Computed values

Within PBE, the (001) face of gallium aluminum sulfide (GaAlS3) in C2/m, no. 12 (13.8 Å film) is found to have an electron affinity (EA) of 5.10 eV. Within PBE+D3(BJ), a (11-20)-oriented ordered Cd0.5Hg0.5S0.5Te0.5 surface in P3m1, no. 156 (8.7 Å film) is found to have an electron affinity (EA) of 4.27 eV. The (110) face of thortveitite (Sc2Si2O7) (10.3 Å film) was studied in PBE, where its electron affinity (EA) equals 3.09 eV. A 2D slab of thallium aluminum bromide (TlAlBr4) in C2/m, no. 12 (1 layer) was studied in rev-vdW-DF2, where its electron affinity (EA) equals 3.83 eV.